gaseous TiCl(NH2)2, name: diamidochlorotitanium / binary-encounter-Bethe (BEB) theory on G0W0 levels//ωB97X-D3(BJ) (remark: not checked against measurements) / total cross section for ionization by electron impact at 8 eV 0.0171 Å² / total cross section for ionization by electron impact at 10 eV 0.137 Å² / total cross section for ionization by electron impact at 12 eV 0.782 Å² / total cross section for ionization by electron impact at 15 eV 2.63 Å² / total cross section for ionization by electron impact at 20 eV 5.62 Å² / total cross section for ionization by electron impact at 30 eV 9.53 Å²
polar Pca2₁ HfO2 with cation-site Sc and anion-site H fractions of 6.25% and 3.12% respectively, unstressed, one Hf30Sc2O62H2 SQS, uniform polarization inversion, SA-type oxygen displacement across the cation planes, Pbcm structure on the path / r2SCAN+rVV10 (remark: not checked against measurements) / energy barrier for polarization reversal 157.6 meV per formula unit / ΔE between final and initial polarization states, E_final − E_initial, with dopants kept on their original sites -0.1 meV per formula unit / spontaneous polarisation along c, taken as half the switched charge 66.8 μC cm⁻²
clean W(110), C atom (bonded to H, 2 C and Ru; one of 4 alike) of intact adsorbed Ru(EtCp)2, θ = 0.88 nm⁻² / RPBE ΔSCF on r2SCAN+rVV10 geometries (remark: not checked against measurements; partly dissociated, with a bond stretched by over 18%; a charge-transfer final state, so the main line may lie higher) / core-level C 1s binding-energy shift (relative to C bonded to H, 2 C and Ru in gaseous Ru(EtCp)2, a mean over 4 such atoms, after adding the adsorbate-free surface's work function) -0.48 eV
reconstructed hydroxylated tetragonal SrTiO3(001), SrO-terminated, with OH bridging two Sr and lattice OH, after replacing 1.7 OH per nm² by F, surface unit cell of 1.21 nm² / r2SCAN+rVV10 / mean QTAIM (Bader) atomic charge in the starting surface, surface Sr subsequently bonded to 1 added F 1.63 e / mean net atomic charge (Bader) after modification, surface Sr with 1 added F neighbours 1.64 e / avg. Sr-O back bond length, surface before modification, intact bonds, surface Sr with 1 added F 2.613 angstrom / post-modification average Sr–O back-bond distance (unbroken bonds) at surface Sr sites with 1 added F 2.614 angstrom
InCl3 adsorbed on bare monoclinic HfO2(-111), coverage 0.76 per nm², intact / HSE06-D3//r2SCAN+rVV10 (remark: not checked against measurements; counts from the monomer, though the vapour can be largely dimers) / adsorbate binding energy E_b (more negative = stronger binding) -3.16 eV
missing O atom near the interface of amorphous SiO2 with amorphous InGaZnO4, atomistic model 2, depth in a-InGaZnO4 = 0.5 Å, relative to interface 1 / TASK (remark: one site in one model; one charge is only metastable; the glass itself may hold the carrier; includes a wider rearrangement of the stack; the carrier is trapped on other atoms nearby; the same calculation in HSE06 missed its lab check) / ε(0/-1) − E_VBM, a-InGaZnO4 2.71 eV
bare Cu2O(111) surface, surface Cu atom (bonded to 2 H and O, and to Si of the adsorbate; 0.3 Å below the adsorbate-free surface's top heavy atom) beside reacted SiH3(NiPr2) (split into C6H16NSi (on Cu and O) and H (on Cu)), θ = 0.81 nm⁻² / HSE06 ΔSCF on r2SCAN+rVV10 geometries (remark: its lab check passed, but had no case like this; another termination may be more stable; the surface is metastable, as it has a lower form; includes a rearrangement of the slab; its calibration, in a metal, may not carry over; other products may be lower; less sure for a transition metal in a compound) / Cu 2p3/2 core-level binding energy (CLBE, from the surface's pre-adsorption vacuum level, aligned to one measured peak) 938.21 eV
luzonite Ga3AlAs4 in P-43m, cubic, ruthenium interstitial (Ru_i), chemically ordered alloy, elemental reservoirs (Δμ_i = 0 for all species) / HSE06 hybrid DFT (remark: a lower state may be missing; a hybrid suits this metal reservoir poorly; not checked against measurements) / ΔH_f (E_F = E_VBM + E_g/2) 2.27 eV / most stable charge state with the Fermi level at midgap 0.00 e / formation energy E_f of the defect with charge +2 for a Fermi level at the top of the valence band 1.24 eV / formation energy E_f of the defect with charge +1 for a Fermi level at the top of the valence band 1.57 eV / formation energy E_f of the defect with charge 0 for a Fermi level at the top of the valence band 2.27 eV
clean Ir(111), band of the bend of IrH bonded to 9 Ir and Si (the higher in wavenumber of 2 such; one mode per cell) at the reacting site after the step SiH3* → SiH2* + H* (earlier: SiH4 dissociates at its bond to H), 1.0 nm² supercell / DFT (PBEsol) (remark: such values missed their lab check in r2SCAN+rVV10; one H had left the Si atom beforehand, which the equation doesn't show; the product may have lower forms) / harmonic wavenumber 388 cm⁻¹
the reaction Ru(acac)2(CO)2* → Ru(acac)(CO)2* + acac* on Ru(10-15) precovered with 1.2 acac per nm², 1.69 nm² cell, acac: acetylacetonate / r2SCAN+rVV10//rev-vdW-DF2 (remark: the same calculation in rev-vdW-DF2 missed its lab check on clean surfaces' barriers; the clean surface was searched harder than the layer; DFT didn't follow the whole path; it binds differently on the clean surface; the clean surface's value is doubtful) / coverage-induced shift of the transition-state energy from its clean-surface value, both relative to the gas phase 0.97 eV
thermal ALD of Mo on Mo(111) from Mo(N(CH3)2)4, then O2, doses: 10 Pa for 2 s then 100 Pa for 10 s, with 5 s purges / a mean-field microkinetic model on r2SCAN+rVV10//rev-vdW-DF2 (worse than guessing on published processes) (remark: this model missed its lab check; the growth of metal is probably false, as such processes give oxides; the model has no sink for the precursor's carbon, so any that stays limits growth; saturation is unsure, as dense layers rebuild the surface; no growth of Mo, with solid MoO2 favoured; that may be false, as this functional puts deposition too far uphill) / net Mo growth per cycle at 100 °C 0.00 atoms/nm² / net Mo growth per cycle at 200 °C 0.00 atoms/nm² / net Mo growth per cycle at 300 °C 0.00 atoms/nm²
initially clean GaAs(110) with 4.4 adsorbed HCl molecules per nm², reaction HCl(g) → HCl(surface, split or whole), surface unit cell of 1.35 nm² / RPBE//r2SCAN+rVV10 (remark: r2SCAN+rVV10 missed its lab check on metals) / average reaction energy from zero to this coverage -0.81 eV / mean energy of reaction for raising the coverage from 2.2 per nm² to this value -0.84 eV
CH3NH2* → CH2NH2* + H* on θ-CuAl2(101) (Al/Cu-terminated) / rev-vdW-DF2 (remark: not checked against measurements) / reaction energy at infinite separation of the adsorbed species 0.33 eV
indium phosphide (InP) in F-43m, cubic, Mg_In at the In core of the 30° Shockley partial dislocation, Burgers vector 1/6⟨112⟩, line along ⟨110⟩, glide plane (111), core structure: glide set, with its core atoms paired along the line, one defect per 16.7 Å of line / r2SCAN meta-GGA / shortest interatomic distance from Mg in the bulk crystal (charge state -1) 2.53 angstrom / Löwdin charge of Mg in the bulk, charge state -1 1.43 e
six-coordinated surface site of ScF3(100), reaction Sc* + F* + HNMe2(g) → Sc(NMe2)* + HF(g) at a top Sc atom (originally bonded to 6 F), surface unit cell of 1.62 nm² / rev-vdW-DF2//r2SCAN+rVV10 (remark: not checked against measurements) / reaction energy of the ligand's uptake 1.16 eV
Sb on Se's site in free-standing monolayer GaSe / dielectric-dependent range-separated hybrid r2SCAN (remark: such values missed their lab check) / (+/0) thermodynamic transition level above the valence band edge 0.69 eV / donor ionization energy (+/0) 3.04 eV / position of the +1/0 defect transition level relative to E_vac -6.10 eV / acceptor ionization energy (0/-) 1.57 eV / (0/-) thermodynamic transition level below the conduction band edge 2.17 eV / position of the 0/-1 defect transition level relative to E_vac -5.23 eV
zinc blende Al0.75Sc0.25N with compensating vacancies on 2.08% of the cation sites and compensating vacancies on 2.08% of the N sites, stress-free, one quasi-random Al35Sc12N47 cell / r2SCAN meta-GGA (remark: the same calculation in HSE06 missed its lab check) / calculated band gap (counting any defect levels) 1.01 eV
antipolar orthorhombic (Pbca) Hf0.5Zr0.5O2 with La on 6.25% of the cation sites, compensating vacancies on 1.56% of the O sites and uncompensated vacancies on 1.56% of the O sites, stress-free, one quasi-random Hf15Zr15La2O62 cell / DFT (PBEsol) (remark: not checked against measurements) / ΔE vs. Pca2_1 -7.3 meV per formula unit
zinc-blende SiGe, carbon–vacancy defect pair (C_Si–V_Si), ordered alloy host, Cs-symmetric defect with charge -1 / r2SCAN meta-GGA (remark: the ground state's spin is unsure; the cell may be too small) / C–Ge separation averaged over 4 neighbours of the defect's carbon atom (64-site supercell, single-k-point sampling) 2.101 angstrom / net μ_spin 1 μ_B
single tungsten atom on the (100) face of iron / RPBE / nearest Fe neighbor distance in the transition-state geometry of the most favorable hop 2.18 angstrom / vertical distance above the clean surface's outermost atom at the saddle of the minimum-barrier hop 0.99 angstrom / Bader charge at the saddle point of the lowest-barrier hop 0.03 e / size of the adatom's Hirshfeld spin moment at the activated state of the easiest hop 1.28 μ_B
exchange reaction Al(C2H5)2Cl(g) + Zn(C2H5)2(g) → Al(C2H5)3(g) + Zn(C2H5)Cl(g) / ωB97X-D3(BJ) / length of the first reactant's aluminum–chlorine bond undergoing reaction 2.11 angstrom / Mayer bond order (MBO) of the reactive Al–Cl bond in the first reactant 1.14 / Hirshfeld atomic charge on aluminum in reactant 1 0.56 e / length of the reacting Zn–C bond in the second reactant 1.96 angstrom / MBO of the reacting Zn–C bond in reactant 2 0.97 / Hirshfeld charge on Zn in the second reactant 0.48 e
cubic indium oxide, magnesium–vacancy defect pair (Mg_In–V_In), 6-fold O-coordinated In site (mean distance 2.18 Å) and 6-fold O-coordinated In site (mean distance 2.19 Å), total magnetic moment 4 μB for q = +2 and 3 μB for q = +1 / DD-r2SCAN (remark: the same atoms are lower as another defect; such values missed their lab check) / relaxation energy in charge state +2, from the equilibrium geometry of charge state +1 1.03 eV / Huang–Rhys factor S for relaxation in charge state +2 from the geometry of charge state +1 33 / effective vibrational quantum ħΩ at charge +2 along the generalized coordinate Q between charge states +2 and +1 27 meV / relaxation energy in charge state +1, from the equilibrium geometry of charge state +2 1.15 eV / Huang–Rhys factor S for relaxation in charge state +1 from the geometry of charge state +2 34 / effective vibrational quantum ħΩ at charge +1 along the generalized coordinate Q between charge states +2 and +1 30 meV
fluorinated wurtzite ZnO(10-10) with 11.9 F per nm², O atom (bonded to C, and to Zn of the surface; accepting an H bond from O) of intact adsorbed hexafluoroacetylacetone (enol), θ = 0.75 nm⁻² / r2SCAN on r2SCAN+rVV10 geometries (remark: the surface is metastable, as it has a lower form; at best metastable, as a reacted form is lower; a bond of the surface opens) / ground-state partial charge on O from Bader analysis -1.20 e
SiO2(101) (α-cristobalite, 4.9 single silanols/nm²), band of the free O-H stretch of hydrogen-bonded OH2 bonded to Y (one mode per cell) at the reacting site before the step Y-O-H* + HfCl4 → Y-O-HfCl3* + HCl (earlier: YCp3 binds at O-H and loses Cp as CpH, then H2O replaces the grafted group's Cp with OH, releasing CpH (twice)), 1.6 nm² supercell / DFT (PBEsol) (remark: not checked against measurements; one OH had gained or lost an atom beforehand, which the equation doesn't show) / IR intensity per cell from the dynamic dipole normal to the surface 45 km/mol
HfZrO4 in Pc, La on Hf's site, net spin 3 μB at charge +2 and 2 μB at charge +1 / HISS (remark: the same atoms are lower as another defect; the spin is unsure; such values missed their lab check) / full width at half maximum of the emission band at 0 K for electron capture at charge +2 0.55 eV
interstitially incorporated Rh in amorphous GeSe2, total cell charge 0, mean over cells of the lowest-energy site / DD-PBE0 on r2SCAN geometries (remark: not checked against measurements; a learned potential made the glass; the guest binds to a flaw of the glass in some cells; an electronic state is unsure) / dissolution energy with respect to a free Rh atom -5.73 eV
non-crystalline In-Ga oxide of metal composition In:Ga = 2:1, O atom (bonded to 2 In and 1 Ga at 1.88 to 2.15 Å), non-defective cell, melt-quench realization 6 / HSE06 on r2SCAN geometries (remark: such values missed their lab check; a learned potential made the glass) / C_Q (e²qQ/h) of ¹⁷O 3.47 MHz
inward diffusion of O at the Si-terminated ZrSi2(021) surface, axes c < a < b, the most weakly bound atom of an adsorbed layer of 4.9 O atoms/nm² (3 per cell), with the others left on the surface, from its most stable site up to 2.58 Å deep to that 2.58 to 5.16 Å deep / rev-vdW-DF2 + harmonic transition-state theory (remark: not checked against measurements) / log10 k (k in s⁻¹) at 200 °C -0.3 / log10 k (k in s⁻¹) at 300 °C 2.1 / log10 k (k in s⁻¹) at 400 °C 3.7
SiH3CH3/NiSi(111) adsorption system (Ni/Si-terminated, 5.2 CH3/nm² preadsorbed), 1.16 nm² surface supercell / rev-vdW-DF2 / intramolecular C–H bond length of the adsorbed species 1.10 angstrom / intramolecular C–Si bond length of the adsorbed species 1.88 angstrom / longest Si-H bond length in the adsorbate 1.50 angstrom
Si(001)-2×1 surface without adsorbates, band of the bend of SnH bonded to three Si (2 modes per cell) at the reacting site after the step AsH3(g) → AsH2* + H* (at the two atoms of one dimer (bare Si and bare Sn)), 2.4 nm² supercell / rev-vdW-DF2 (remark: the product may have lower forms) / harmonic band position averaged over modes with intensities as weights 434 cm⁻¹
vacuum-separated ZrO2 (101) slab containing 6 cation planes and constructed from the tetragonal structure (space group P42/nmc), both faces clean, 1 O vacancy and 2 substitutional Sm (Zr site, mid-film) per 45 Å² cell, (hkl) in the 3.6 × 3.6 × 5.2 Å setting / LDA on r2SCAN+rVV10 geometries (remark: not checked against measurements; the doped film is only metastable) / E_sol(Sm), bixbyite Sm2O3 consumed, monoclinic ZrO2 released -0.261 eV per Sm / vacuum-level step change abs(ΔE_vac(doped) − ΔE_vac(undoped)) 0.06 eV
vacant O site near the boundary between SiO2 and GaN(1-100), a-SiO2, distance to interface 1: 3.9 Å, site coordination: 2 Si, E_F = E_VBM(GaN), reference: O2 molecule / r2SCAN meta-GGA (remark: one site in one model; not checked against measurements) / ΔH_f (q = +2) 4.43 eV / ΔH_f (q = +1) 5.24 eV / ΔH_f (q = 0) 5.15 eV